First-principles data

gaseous Hf(NMe2), name: (dimethylamido)hafnium by ωB97M-V without VV10//ωB97X-D3(BJ) (remark: not checked against measurements) => static isotropic electronic polarizability α_iso 18.8 Å^3